Computed values

compound & case & method & remark & result \\
\hline
single interstitial Au atom in a-W$_{36}$Si$_{14}$N$_{50}$ & largest interstitial voids as initial sites, relaxed, arithmetic mean over sites & PBEsol on r2SCAN geometries & the same calculation in r2SCAN missed its lab check; a learned potential made the glass; other atoms move most in some hops; the glass settled further at some sites; single hops understate the barrier to diffusion & barrier of the easiest single hop 1.20 eV; solution energy at the easiest hop's saddle (against bulk Au) 2.31 eV \\
single interstitial La atom in a-Ta$_{2}$N & largest interstitial voids as initial sites, relaxed, arithmetic mean over sites & RPBE on r2SCAN geometries & the same calculation in r2SCAN missed its lab check; a learned potential made the glass; other atoms move most in some hops; single hops understate the barrier to diffusion & barrier of the easiest single hop 1.87 eV \\
an extra Ga atom in amorphous W64B20N16 & relaxed from the largest voids, mean over sites & r²SCAN & this method missed its lab check; a learned potential made the glass; the glass settled further at some sites; other atoms move most in some hops; single hops understate the barrier to diffusion & barrier of the easiest single hop 2.44 eV; solution energy at the easiest hop's saddle (against bulk Ga) 3.01 eV \\
an extra Sb atom in amorphous TiN & relaxed from the largest voids, mean over sites & PBEsol on r2SCAN geometries & the same calculation in r2SCAN missed its lab check; a learned potential made the glass; other atoms move most in some hops; some hops don't start from their lowest state; the glass settled further at some sites; single hops understate the barrier to diffusion & barrier of the easiest single hop 1.91 eV \\
single interstitial Ga atom in a-Cu$_{50}$Zr$_{50}$ & largest interstitial voids as initial sites, relaxed, arithmetic mean over sites & r²SCAN & this method missed its lab check; a learned potential made the glass; other atoms move most in some hops; single hops understate the barrier to diffusion & barrier of the easiest single hop 0.80 eV \\
an extra V atom in amorphous Ta4N & relaxed from the largest voids, mean over sites & PBEsol on r2SCAN geometries & the same calculation in r2SCAN missed its lab check; a learned potential made the glass; some hops end in hardly any well; single hops understate the barrier to diffusion & barrier of the easiest single hop 1.97 eV; solution energy at the easiest hop's saddle (against bulk V) 1.86 eV \\
single interstitial Re atom in a-Ru$_{37}$Ta$_{37}$N$_{26}$ & largest interstitial voids as initial sites, relaxed, arithmetic mean over sites & RPBE on r2SCAN geometries & the same calculation in r2SCAN missed its lab check; a learned potential made the glass; single hops understate the barrier to diffusion & barrier of the easiest single hop 1.40 eV; solution energy at the easiest hop's saddle (against bulk Re) 3.01 eV \\
single interstitial Li atom in a-NbN & largest interstitial voids as initial sites, relaxed, arithmetic mean over sites & r²SCAN & this method missed its lab check; a learned potential made the glass; some hops don't start from their lowest state; single hops understate the barrier to diffusion & barrier of the easiest single hop 1.39 eV; solution energy at the easiest hop's saddle (against bulk Li) 0.69 eV \\
an extra V atom in amorphous W4N & relaxed from the largest voids, mean over sites & PBEsol on r2SCAN geometries & the same calculation in r2SCAN missed its lab check; a learned potential made the glass; some hops end in hardly any well; single hops understate the barrier to diffusion & barrier of the easiest single hop 1.71 eV; solution energy at the easiest hop's saddle (against bulk V) 1.66 eV \\
an extra La atom in amorphous NbN & relaxed from the largest voids, mean over sites & PBEsol on r2SCAN geometries & the same calculation in r2SCAN missed its lab check; a learned potential made the glass; other atoms move most in some hops; single hops understate the barrier to diffusion & barrier of the easiest single hop 1.84 eV \\
single interstitial Si atom in a-Mo$_{2}$C & largest interstitial voids as initial sites, relaxed, arithmetic mean over sites & RPBE on r2SCAN geometries & the same calculation in r2SCAN missed its lab check; a learned potential made the glass; other atoms move most in some hops; some hops don't start from their lowest state; single hops understate the barrier to diffusion & barrier of the easiest single hop 1.05 eV; solution energy at the easiest hop's saddle (against bulk Si) 1.53 eV \\
single interstitial Y atom in a-TaB$_{2}$ & largest interstitial voids as initial sites, relaxed, arithmetic mean over sites & RPBE on r2SCAN geometries & the same calculation in r2SCAN missed its lab check; a learned potential made the glass; single hops understate the barrier to diffusion & barrier of the easiest single hop 3.43 eV; solution energy at the easiest hop's saddle (against bulk Y) 4.12 eV \\